Computed values

According to r²SCAN+rVV10, Br2HLa [P63/mmc] (at 600 K) has a cubic anharmonic force as a percentage of the harmonic force at classical thermal displacements of 29, a percent of heat-carrying phonon scattering due to four-phonon processes of 18 and a Wigner coherence term as a percentage of total κL of 2.
At the r2SCAN level, double perovskite Ca2InO6Ta (at 600 K) shows a cubic anharmonic force as a percentage of the harmonic force at classical thermal displacements of 22, a percent of heat-carrying phonon scattering due to four-phonon processes of 15 and a Wigner coherence term as a percentage of total κL of 28.
According to r²SCAN+U, Mg14MnO16Zn [Pmmm] (at 300 K) has a cubic anharmonic force as a percentage of the harmonic force at classical thermal displacements of 13 and a percent of heat-carrying phonon scattering due to four-phonon processes of 5.
At the r2SCAN level, HfO4Sn [I-4m2] (at 300 K) shows a cubic anharmonic force as a percentage of the harmonic force at classical thermal displacements of 13, a percent of heat-carrying phonon scattering due to four-phonon processes of 5 and a Wigner coherence term as a percentage of total κL of 1.
According to r2SCAN, P4SiSr3 [Pnma] (at 600 K) has a cubic anharmonic force as a percentage of the harmonic force at classical thermal displacements of 28, a percent of heat-carrying phonon scattering due to four-phonon processes of 10 and a Wigner coherence term as a percentage of total κL of 23.
At the r2SCAN level, perovskite NaSbO3 [Pnma] (at 600 K) shows a cubic anharmonic force as a percentage of the harmonic force at classical thermal displacements of 21, a percent of heat-carrying phonon scattering due to four-phonon processes of 19 and a Wigner coherence term as a percentage of total κL of 19.
According to r2SCAN, CaCu2O3 [Pmmn] (at 300 K) has a cubic anharmonic force as a percentage of the harmonic force at classical thermal displacements of 20, a percent of heat-carrying phonon scattering due to four-phonon processes of 7 and a Wigner coherence term as a percentage of total κL of 4.
At the r2SCAN level, BiMgO5P [P21/c] (at 600 K) shows a cubic anharmonic force as a percentage of the harmonic force at classical thermal displacements of 18, a percent of heat-carrying phonon scattering due to four-phonon processes of 14 and a Wigner coherence term as a percentage of total κL of 36.
At the r²SCAN+rVV10 level, ordered Hf0.25Zr0.75S2 [R-3m] (at 300 K) shows a cubic anharmonic force as a percentage of the harmonic force at classical thermal displacements of 17, a percent of heat-carrying phonon scattering due to four-phonon processes of 9 and a Wigner coherence term as a percentage of total κL of 3.
At the r2SCAN level, defect stannite zinc gallium selenide (at 300 K) shows a cubic anharmonic force as a percentage of the harmonic force at classical thermal displacements of 18, a percent of heat-carrying phonon scattering due to four-phonon processes of 7 and a Wigner coherence term as a percentage of total κL of 1.
At the r2SCAN level, AsNaZn [P4/nmm] (at 300 K) shows a cubic anharmonic force as a percentage of the harmonic force at classical thermal displacements of 24, a percent of heat-carrying phonon scattering due to four-phonon processes of 11 and a Wigner coherence term as a percentage of total κL of 6.
At the r2SCAN level, Al2As2KNaO9 [Pnma] (at 300 K) shows a cubic anharmonic force as a percentage of the harmonic force at classical thermal displacements of 15, a percent of heat-carrying phonon scattering due to four-phonon processes of 18 and a Wigner coherence term as a percentage of total κL of 51.
At the r²SCAN+U level, corundum-type Co4Nb2O9 (at 600 K) shows a cubic anharmonic force as a percentage of the harmonic force at classical thermal displacements of 24, a percent of heat-carrying phonon scattering due to four-phonon processes of 15 and a Wigner coherence term as a percentage of total κL of 35.
At the r2SCAN level, Ru2B3 [P63/mmc] (at 600 K) shows a cubic anharmonic force as a percentage of the harmonic force at classical thermal displacements of 18, a percent of heat-carrying phonon scattering due to four-phonon processes of 6 and a Wigner coherence term as a percentage of total κL of 1.
According to r2SCAN, mcbirneyite (copper(II) orthovanadate) (at 600 K) has a cubic anharmonic force as a percentage of the harmonic force at classical thermal displacements of 24, a percent of heat-carrying phonon scattering due to four-phonon processes of 29 and a Wigner coherence term as a percentage of total κL of 28.
At the r2SCAN level, GdNbO4 (gadolinium niobate) [C2/c] (at 300 K) shows a cubic anharmonic force as a percentage of the harmonic force at classical thermal displacements of 14, a percent of heat-carrying phonon scattering due to four-phonon processes of 8 and a Wigner coherence term as a percentage of total κL of 8.
According to r2SCAN, B2CaIrO6 [R-3] (at 300 K) has a cubic anharmonic force as a percentage of the harmonic force at classical thermal displacements of 14, a percent of heat-carrying phonon scattering due to four-phonon processes of 4 and a Wigner coherence term as a percentage of total κL of 2.
According to r²SCAN+rVV10, GeO4Pt [C2/m] (at 300 K) has a cubic anharmonic force as a percentage of the harmonic force at classical thermal displacements of 11, a percent of heat-carrying phonon scattering due to four-phonon processes of 3 and a Wigner coherence term as a percentage of total κL of 0.00.
According to r2SCAN, wollastonite-type calcium metagermanate (at 300 K) has a cubic anharmonic force as a percentage of the harmonic force at classical thermal displacements of 16, a percent of heat-carrying phonon scattering due to four-phonon processes of 17 and a Wigner coherence term as a percentage of total κL of 21.
According to r2SCAN, face-centered cubic metallic rhodium (at 300 K) has a cubic anharmonic force as a percentage of the harmonic force at classical thermal displacements of 15, a percent of heat-carrying phonon scattering due to four-phonon processes of 31 and a Wigner coherence term as a percentage of total κL of 0.00.
At the r2SCAN level, Er2Cu(SO4)2(TeO3)2 [P-1] (at 300 K) shows a cubic anharmonic force as a percentage of the harmonic force at classical thermal displacements of 13, a percent of heat-carrying phonon scattering due to four-phonon processes of 15 and a Wigner coherence term as a percentage of total κL of 13.
At the r2SCAN level, Cd2OS [Cmc21] (at 300 K) shows a cubic anharmonic force as a percentage of the harmonic force at classical thermal displacements of 24, a percent of heat-carrying phonon scattering due to four-phonon processes of 14 and a Wigner coherence term as a percentage of total κL of 5.
According to r2SCAN, MgBeS2 [Cm] (at 300 K) has a cubic anharmonic force as a percentage of the harmonic force at classical thermal displacements of 18, a percent of heat-carrying phonon scattering due to four-phonon processes of 6 and a Wigner coherence term as a percentage of total κL of 1.
At the r2SCAN level, SrV2O6 (strontium metavanadate) [Pnma] (at 600 K) shows a cubic anharmonic force as a percentage of the harmonic force at classical thermal displacements of 22, a percent of heat-carrying phonon scattering due to four-phonon processes of 14 and a Wigner coherence term as a percentage of total κL of 29.